When the reaction O-H* + MoO2Cl2 → O-MoO2Cl* + HCl at a full inhibitor layer of 3-hexyne (bound by hexyne + H* → C6H11*; 2.5 per nm²), less one molecule per cell, on amorphous HfO2 with 6.7×10¹⁴ OH/cm² (supercell area 1.19 nm², p_gas = 10 Pa) is calculated with transition-state theory on r²SCAN+rVV10 (remark: not checked against measurements; from a constrained structure, not a true saddle; one patch of a glass that a learned potential made; with estimated vibrations), the log10 of the net rate per site in s⁻¹, ignoring competing reactions (250 °C) is 4.2, the log10 of the net rate per site in s⁻¹, ignoring competing reactions (400 °C) is 4.2 and the log10 of the net rate per site in s⁻¹, ignoring competing reactions (550 °C) is 4.1.
We ran rev-vdW-DF2//r²SCAN+rVV10 on the reaction Mo(CO)6 → Mo(CO)5* + CO* at a full inhibitor layer of 1,3-dimethylimidazol-2-ylidene (bound by IMe → C5H7N2* + ½ H2; 3.4 per nm²) on clean (100) surface of TiN (cell footprint 1.78 nm²) (remark: not checked against measurements; a product has no bond to the surface, and might desorb; its electronic state is in doubt) and found that its reaction energy (from the separated reactants to the adsorbed products) is -0.54 eV.
We ran r²SCAN+rVV10 on H2 adsorbed on a full inhibitor layer of dichlorodimethylsilane (bound by SiMe2Cl2 + H* → SiC2H6Cl* + HCl; 2.8 per nm²) on amorphous SiO2 with 4.1×10¹⁴ OH/cm² (cell footprint 1.45 nm²) (remark: one patch of a glass that a learned potential made; the slab has a lower form) and found that its shortest distance from the molecule's H to the surface's Cl is 3.00 Å and its net Bader charge of the adsorbed molecule is 0.00 e.